Calculations on BaPd4Zn8 [I4/mmm] with r²SCAN yield an unscreened Drude plasma energy of 5.26 eV, a lowest principal unscreened plasma frequency of 3.52 eV, a first (lowest) plasmon energy of 10.84 eV, a −ε1/ε2 at 633 nm of 0.73, a solar absorptance αs (opaque) of 30 % and a daylight transmittance of a 10 nm film of 35 %. With r²SCAN, we obtain for HfZrFeCu [F4̄3m] an unscreened Drude plasma energy of 4.39 eV, a first (lowest) plasmon energy of 15.20 eV, a solar absorptance αs (opaque) of 43 %, a daylight transmittance of a 10 nm film of 30 % and a mean ε2 over 800–2500 nm (interband only, no Drude term) of 32. With r²SCAN, we obtain for Ba3Au4Al2 [C2/m] an unscreened Drude plasma energy of 2.74 eV, a lowest principal unscreened plasma frequency of 1.95 eV, a first (lowest) plasmon energy of 7.85 eV, a −ε1/ε2 at 633 nm of 0.39, a solar absorptance αs (opaque) of 43 % and a daylight transmittance of a 10 nm film of 39 %. Calculations on SnNbS₂ [P6̄m2] with r²SCAN yield an unscreened Drude plasma energy of 3.89 eV, a lowest principal unscreened plasma frequency of 1.95 eV, a first (lowest) plasmon energy of 19.65 eV, a solar absorptance αs (opaque) of 52 %, a daylight transmittance of a 10 nm film of 32 % and a spectral extent of optical hyperbolicity of 0.22 eV.